Simulation summary

With SevenNet-0 (machine-learned potential), we obtain for BeCu2ZrS4 [I-42m] (remark: without LO-TO splitting) a highest optical phonon frequency at Γ of 512 cm⁻¹.
With rVV10, we obtain for C6H16Cu2N2O12 [P-1] (under 1.5 GPa pressure) (remark: without LO-TO splitting) a highest optical phonon frequency at Γ of 3380 cm⁻¹.
Calculations on Sc6InBAl4N12 [Cm] with PET-OMAD-S+D3(BJ) (machine-learned potential) (remark: without LO-TO splitting) yield a highest optical phonon frequency at Γ of 1088 cm⁻¹.
Calculations on Zr8Ru3Zn [P4/mmm] with MACE-MPA-0 (machine-learned potential) (remark: without LO-TO splitting) yield a highest optical phonon frequency at Γ of 208 cm⁻¹.
With PET-MAD-S 1.6+D3(BJ) (machine-learned potential), we obtain for C6H8N2 [P21/c] (under 1.5 GPa pressure) (remark: without LO-TO splitting) a highest optical phonon frequency at Γ of 3155 cm⁻¹.
Calculations on RuW3Ni2Ag2Al8 [Fmmm] with DFT (PBEsol) (remark: without LO-TO splitting) yield a highest optical phonon frequency at Γ of 378 cm⁻¹.
With MACE-MPA-0 (machine-learned potential), we obtain for Ba4MgO5 [I4/m] (remark: without LO-TO splitting) a highest optical phonon frequency at Γ of 344 cm⁻¹.
Calculations on SrMgGa4 [P-6m2] with DFT (PBEsol) (remark: without LO-TO splitting) yield a highest optical phonon frequency at Γ of 208 cm⁻¹.
With DFT (PBEsol), we obtain for PtIr3Al4 [Im-3m] (remark: without LO-TO splitting) a highest optical phonon frequency at Γ of 326 cm⁻¹.
With PET-OMat-S (machine-learned potential), we obtain for MoTiSiC3 [P3m1] (remark: without LO-TO splitting) a highest optical phonon frequency at Γ of 750 cm⁻¹.
With DFT-LDA, we obtain for rock salt YSe [Fm-3m] (remark: without LO-TO splitting) a highest optical phonon frequency at Γ of 222 cm⁻¹.
With DFT (PBEsol), we obtain for Nb4Co3 [P6/mmm] (remark: without LO-TO splitting) a highest optical phonon frequency at Γ of 369 cm⁻¹.